Computed values

Task: estimate the r2SCAN+rVV10 result for NiAu4S3 in P-1.
Answer: formation energy per atom -0.13 eV per atom